Task: estimate the DFT-r2SCAN result for an O atom (bonded to 1 In, 1 Ga and 2 Zn; 3.15 Å from the defect) at an O vacancy holding one H (charge -1; as H on metal; the missing O was bonded to 3 In and 1 Zn; nearest metals In at 2.0 Å, Zn at 2.4 Å, In at 2.4 Å, In at 2.5 Å and Zn at 2.9 Å) in In-Ga-Zn oxide (amorphous, 2:1:3 metal atomic ratio) (remark: not checked against measurements; a learned potential made the glass; metals trap two of the electrons, and in HSE06 such forms are almost never as stable as charge +1; includes a lasting rearrangement of the glass; without the cell's charged background, about 0.2 eV higher per unit of positive charge; with the core hole its sign may differ).
Answer: initial-state O 1s binding-energy shift (relative to its element's mean in the defect-free film) -0.17 eV and initial-state O 1s binding-energy shift (relative to the same atom without the defect) 0.08 eV

Task: estimate the DFT-r2SCAN result for an O atom (bonded to 3 Ga; 2.58 Å from the defect) at interstitial H (charge +1; as a hydroxyl; nearest metals Ga at 2.5 Å, Ga at 2.6 Å, In at 2.8 Å, Ga at 2.8 Å and In at 2.9 Å) in amorphous ternary oxide containing indium and gallium in a mole ratio of 1 to 5 (remark: not checked against measurements; a learned potential made the glass; without the cell's charged background, about 0.2 eV higher per unit of positive charge; with the core hole its sign may differ).
Answer: initial-state O 1s binding-energy shift (relative to its element's mean in the defect-free film) 0.54 eV and initial-state O 1s binding-energy shift (relative to the same atom without the defect) 0.02 eV

Task: estimate the DFT-r2SCAN result for an O atom (bonded to 4 Zn; 3.10 Å from the defect) at interstitial H (charge -1; as H on metal; nearest metals Zn at 1.7 Å, In at 2.0 Å, Zn at 2.7 Å, In at 2.8 Å and Zn at 2.9 Å) in amorphous ternary oxide containing indium and zinc in a mole ratio of 1 to 2 (remark: not checked against measurements; a learned potential made the glass; usually not the lowest form at this charge; includes a lasting rearrangement of the glass; without the cell's charged background, about 0.2 eV higher per unit of positive charge; with the core hole its sign may differ).
Answer: initial-state O 1s binding-energy shift (relative to its element's mean in the defect-free film) -0.33 eV and initial-state O 1s binding-energy shift (relative to the same atom without the defect) -0.19 eV

Q: What does DFT-r2SCAN give for an O atom (neighbours In at 2.08 Å (which has 6 O), In at 2.09 Å (6 O), In at 2.14 Å (6 O)) in In-Ga-Zn oxide (amorphous, 2:3:1 metal atomic ratio) (undefected host, quenched structure no. 7) (remark: not checked against measurements; a learned potential made the glass)?
A: The initial-state O 1s binding-energy shift (relative to its element's mean in the defect-free film) is -0.41 eV.

Q: What does DFT-r2SCAN give for an O atom (bonded to 2 In and 2 Zn; 2.68 Å from the defect) at an O vacancy holding two H (charge 0; as two H on metals; the missing O was bonded to 2 In and 2 Zn; nearest metals Zn at 1.9 Å, In at 2.2 Å, In at 2.5 Å, Zn at 2.7 Å and Zn at 3.6 Å) in amorphous In-Zn oxide (In:Zn = 1:5) (remark: not checked against measurements; a learned potential made the glass; with the core hole its sign may differ)?
A: The initial-state O 1s binding-energy shift (relative to its element's mean in the defect-free film) is 0.01 eV and the initial-state O 1s binding-energy shift (relative to the same atom without the defect) is -0.15 eV.

Q: What does DFT-r2SCAN give for an O atom (bonded to 1 In, 1 Ga and 2 Zn; 2.59 Å from the defect) at an O vacancy with one H 3.8 Å away (charge -1; as H on metal; the missing O was bonded to 1 Ga and 2 Zn; the metals nearest to the vacant site are In at 1.6 Å, In at 1.8 Å, Zn at 1.9 Å, Zn at 3.5 Å and In at 3.6 Å) in amorphous In-Ga-Zn oxide (In:Ga:Zn = 5:1:3) (remark: not checked against measurements; a learned potential made the glass; it may ionize in a larger cell; metals trap two of the electrons, and in HSE06 such forms are almost never as stable as charge +1; without the cell's charged background, about 0.2 eV higher per unit of positive charge; with the core hole its sign may differ)?
A: The initial-state O 1s binding-energy shift (relative to its element's mean in the defect-free film) is -0.14 eV and the initial-state O 1s binding-energy shift (relative to the same atom without the defect) is -0.06 eV.

Task: estimate the DFT-r2SCAN result for an O atom (bonded to 4 In; 3.18 Å from the defect) at interstitial H (charge -1; as H on metal; nearest metals In at 1.8 Å, In at 2.7 Å, Zn at 2.9 Å, In at 2.9 Å and Zn at 3.5 Å) in amorphous ternary oxide containing indium and zinc in a mole ratio of 1 to 1 (remark: not checked against measurements; a learned potential made the glass; the structure isn't a minimum in HSE06; usually not the lowest form at this charge; without the cell's charged background, about 0.2 eV higher per unit of positive charge; with the core hole its sign may differ).
Answer: initial-state O 1s binding-energy shift (relative to its element's mean in the defect-free film) 0.02 eV and initial-state O 1s binding-energy shift (relative to the same atom without the defect) 0.09 eV

Q: What does DFT-r2SCAN give for an O atom (bonded to 3 Ga; 2.27 Å from the defect) at an O vacancy (charge 0; the missing O was bonded to 3 Ga; nearest metals Ga at 1.5 Å, Ga at 1.5 Å, Ga at 2.4 Å, Ga at 2.9 Å and Ga at 3.3 Å) in amorphous Ga-Zn oxide (Ga:Zn = 5:1) (remark: not checked against measurements; a learned potential made the glass; with the core hole its sign may differ)?
A: The initial-state O 1s binding-energy shift (relative to its element's mean in the defect-free film) is -0.16 eV and the initial-state O 1s binding-energy shift (relative to the same atom without the defect) is -0.12 eV.

Q: What does DFT-r2SCAN give for an O atom (bonded to 3 Ga; 2.84 Å from the defect) at an O vacancy holding one H (charge +1; as H on metal; the missing O was bonded to 3 Ga; nearest metals Ga at 1.9 Å, Ga at 2.2 Å, Ga at 2.2 Å, Ga at 3.2 Å and Ga at 3.4 Å) in amorphous Ga$_{2}$O$_{3}$ (remark: not checked against measurements; a learned potential made the glass; without the cell's charged background, about 0.2 eV higher per unit of positive charge; with the core hole its sign may differ)?
A: The initial-state O 1s binding-energy shift (relative to its element's mean in the defect-free film) is -0.01 eV and the initial-state O 1s binding-energy shift (relative to the same atom without the defect) is -0.12 eV.

Task: estimate the DFT-r2SCAN result for an O atom (bonded to 4 In; 2.80 Å from the defect) at an O vacancy with one H 2.1 Å away (charge -1; as H on metal; the missing O was bonded to 3 In; the metals nearest to the vacant site are In at 1.6 Å, In at 1.8 Å, In at 2.1 Å, In at 3.6 Å and In at 3.8 Å) in amorphous In$_{2}$O$_{3}$ (remark: not checked against measurements; a learned potential made the glass; it may ionize in a larger cell; metals trap two of the electrons, and in HSE06 such forms are almost never as stable as charge +1; without the cell's charged background, about 0.2 eV higher per unit of positive charge; with the core hole its sign may differ).
Answer: initial-state O 1s binding-energy shift (relative to its element's mean in the defect-free film) 0.11 eV and initial-state O 1s binding-energy shift (relative to the same atom without the defect) -0.22 eV

Task: estimate the DFT-r2SCAN result for an O atom (neighbours Ga at 1.90 Å (which has 4 O), Zn at 1.94 Å (4 O), Ga at 2.06 Å (5 O), In at 2.41 Å (5 O)) in In-Ga-Zn oxide (amorphous, 1:1:2 metal atomic ratio) (undefected host, quenched structure no. 8) (remark: not checked against measurements; a learned potential made the glass).
Answer: initial-state O 1s binding-energy shift (relative to its element's mean in the defect-free film) 0.14 eV

Q: What does DFT-r2SCAN give for an O atom (bonded to 3 In; 2.74 Å from the defect) at an O vacancy with one H 2.5 Å away (charge -1; as H on metal; the missing O was bonded to 4 In; the metals nearest to the vacant site are In at 1.6 Å, In at 1.9 Å, In at 2.4 Å, In at 2.6 Å and Zn at 3.6 Å) in amorphous ternary oxide containing indium and zinc in a mole ratio of 2 to 1 (remark: not checked against measurements; a learned potential made the glass; it may ionize in a larger cell; metals trap two of the electrons, and in HSE06 such forms are almost never as stable as charge +1; without the cell's charged background, about 0.2 eV higher per unit of positive charge; with the core hole its sign may differ)?
A: The initial-state O 1s binding-energy shift (relative to its element's mean in the defect-free film) is -0.69 eV and the initial-state O 1s binding-energy shift (relative to the same atom without the defect) is 0.14 eV.

Q: What does DFT-r2SCAN give for an O atom (bonded to 2 In and 2 Ga; 3.41 Å from the defect) at an O vacancy holding one H (charge -1; as H on metal; the missing O was bonded to 1 In and 2 Ga; nearest metals In at 1.7 Å, Ga at 1.9 Å, Ga at 2.4 Å, In at 3.2 Å and Ga at 3.4 Å) in amorphous ternary oxide containing indium and gallium in a mole ratio of 2 to 1 (remark: not checked against measurements; a learned potential made the glass; it may ionize in a larger cell; metals trap two of the electrons, and in HSE06 such forms are almost never as stable as charge +1; without the cell's charged background, about 0.2 eV higher per unit of positive charge; with the core hole its sign may differ)?
A: The initial-state O 1s binding-energy shift (relative to its element's mean in the defect-free film) is -0.38 eV and the initial-state O 1s binding-energy shift (relative to the same atom without the defect) is -0.26 eV.

Q: What does DFT-r2SCAN give for an O atom (bonded to 2 Ga and 1 Zn; 2.67 Å from the defect) at an O vacancy holding two H (charge 0; as two H on metals; the missing O was bonded to 2 Ga and 1 Zn; nearest metals Ga at 1.7 Å, Ga at 2.9 Å, Ga at 3.1 Å, Zn at 3.6 Å and Ga at 3.7 Å) in amorphous ternary oxide containing gallium and zinc in a mole ratio of 1 to 1 (remark: not checked against measurements; a learned potential made the glass; includes a lasting rearrangement of the glass; with the core hole its sign may differ)?
A: The initial-state O 1s binding-energy shift (relative to its element's mean in the defect-free film) is -0.28 eV and the initial-state O 1s binding-energy shift (relative to the same atom without the defect) is -0.39 eV.

Task: estimate the DFT-r2SCAN result for an O atom (bonded to 1 Ga and 3 Zn; 3.01 Å from the defect) at an O vacancy holding one H (charge +1; as H on metal; the missing O was bonded to 1 Ga and 3 Zn; nearest metals Ga at 1.8 Å, Zn at 2.0 Å, Zn at 2.5 Å, Zn at 2.7 Å and Ga at 3.2 Å) in amorphous ternary oxide containing gallium and zinc in a mole ratio of 1 to 5 (remark: not checked against measurements; a learned potential made the glass; without the cell's charged background, about 0.2 eV higher per unit of positive charge; with the core hole its sign may differ).
Answer: initial-state O 1s binding-energy shift (relative to its element's mean in the defect-free film) 0.40 eV and initial-state O 1s binding-energy shift (relative to the same atom without the defect) 0.10 eV

Q: What does DFT-r2SCAN give for an O atom (neighbours In at 2.06 Å (which has 6 O), In at 2.08 Å (5 O), In at 2.14 Å (6 O); 3.62 Å from the defect) at an O vacancy (charge 0; the missing O was bonded to 4 Zn; nearest metals Zn at 1.5 Å, Zn at 1.6 Å, Zn at 1.7 Å, Zn at 2.9 Å and Zn at 3.2 Å) in In-Ga-Zn oxide (amorphous, 5:1:6 metal atomic ratio) (remark: not checked against measurements; a learned potential made the glass; with the core hole its sign may differ)?
A: The initial-state O 1s binding-energy shift (relative to its element's mean in the defect-free film) is -0.27 eV and the initial-state O 1s binding-energy shift (relative to the same atom without the defect) is -0.58 eV.